First-principles data

With DFT-r2SCAN, we obtain for AgCuO2 (silver copper oxide) (C2/m, #12) a maximum ρλ over the transport axes of 302 ×10⁻¹⁶ Ω m². Calculations on the La-Ni-Zn compound La2NiZn7 (P-4m2, #115) with DFT-r2SCAN yield a distance between the nearest nickel and zinc atoms of 2.47 Å, a nearest-neighbour spacing d(Zn–Zn) of 2.47 Å and a distance between the nearest lanthanum and nickel atoms of 3.21 Å. Calculations on the La-Pt-Ga compound La3Pt2Ga3 (P-62m, #189) with DFT-r2SCAN yield a color coordinate L* of 81, an a* (CIELAB colour) of 3, a yellowness (b*) of 14 and a chroma C* of 15. With DFT-r2SCAN, we obtain for the Y-Cu-Au-Al compound Y5Cu2Au3Al15 (I4mm, #107) a Drude plasma frequency of 4.03 eV, an RMS Fermi velocity of 7.12 ×10⁵ m/s, a ρ_0λ product of 23.3 ×10⁻¹⁶ Ω m², a minimum plasma energy ħω_p of 2.77 eV, a largest intraband plasma frequency of 4.53 eV and a product of resistivity and electron mean free path along the most favourable axis of 19.0 ×10⁻¹⁶ Ω m². With r2SCAN+rVV10, we obtain for AgInAl4Te8 (C2) an energy above the convex hull of 0.0 meV/atom, a crystal binding energy relative to isolated atoms of 3.39 eV atom⁻¹, a crystal density of 5.02 g/cm3 and a formation energy per atom including spin-orbit coupling of -0.469 eV atom⁻¹. Calculations on Y2O2Se (P-3m1, #164) with DFT-r2SCAN yield a rate of change of the band gap with pressure of 14.6 meV/GPa, a computed V(dE_g/dV) of -1.72 eV, a computed dE_g^dir/d ln V of -2.83 eV and a bulk modulus of 118 GPa. Calculations on ScPt5Si (scandium platinum silicide) (P4/mmm, #123) with DFT-r2SCAN yield a D(E_F) with spin-orbit interaction of 0.34 per eV per atom and a cohesive energy with SOC of 5.89 eV atom⁻¹. With DFT-HSE06, we obtain for ZnGa2Cl6 (zinc gallium chloride) (C2/c, #15) a computed electronic band gap of 4.63 eV. With DFT-r2SCAN, we obtain for SbP3O9 (Cc, #9) a Sb 5s orbital occupancy per atom of 1.7, an occupied Sb 5s band center relative to the valence band maximum of -5.16 eV, a Sb 5p orbital occupancy per atom of 1.3, an occupied Sb 5p band center relative to the valence band maximum of -4.99 eV, a P 3p orbital occupancy per atom of 1.1 and an occupied P 3p band center relative to the valence band maximum of -6.21 eV. Calculations on the Sr-Mg-Au compound Sr2MgAu (Amm2, #38) with DFT-r2SCAN yield a Drude plasma frequency of 3.67 eV, an RMS Fermi velocity of 5.09 ×10⁵ m/s, a ρ_0λ product of 20.8 ×10⁻¹⁶ Ω m², a minimum plasma energy ħω_p of 2.96 eV, a largest intraband plasma frequency of 4.32 eV and a product of resistivity and electron mean free path along the most favourable axis of 15.7 ×10⁻¹⁶ Ω m². With r2SCAN+rVV10, we obtain for Ba3P (R-3m) a logarithmic volume derivative of the magnetic moment of -0.09 and a bulk modulus of 12.3 GPa. With DFT-r2SCAN, we obtain for the Er-Ni-In compound Er2Ni2In (P4/mbm, #127) a real part of the dielectric function at 633 nm of -3.8 and an imaginary permittivity ε″ at 633 nm of 18. With r2SCAN+U shifted to the HSE06 gap, we obtain for NiAsO3 (P1, #1) a refractive index extrapolated to infinite wavelength of 1.95, an ε_inf of 3.80, a n(589 nm) of 2.00, a zero-frequency electronic birefringence Δn(0) of 0.049, a Δn at 589 nm of 0.058 and a V_d of 29. Calculations on Sc2Re3Al (P63/mmc) with DFT-r2SCAN yield a real part of the dielectric function at 633 nm of 8.8 and an imaginary permittivity ε″ at 633 nm of 30. Calculations on SnSb2Te4 (R-3m, #166) with r2SCAN + SOC yield a r2SCAN+SOC band gap of 0.00 eV. Calculations on TmAgGe (thulium silver germanide) (P-62m, #189) with DFT-r2SCAN yield a mean Bader charge on thulium atoms of 1.61 e, a mean Bader charge on silver atoms of -0.46 e and a mean Bader charge on germanium atoms of -1.15 e.